DFT results

crystal & system & method & remark & surface stress along the cell's 5.43 Å edge (positive if tensile) [N/m] & surface stress perpendicular to the cell's 5.43 Å edge (positive if tensile) [N/m] & magnitude of the shear surface stress along the cell's 5.43 Å edge [N/m] \\
\hline
freestanding (110)-oriented cubic fluorite CeO2 (Fm-3m) film 8 cation layers thick & H2O adsorbed on both faces, 6 per 42 Å² on each & r2SCAN+rVV10 & not checked against measurements & 0.12 & -0.22 & 0.00 \\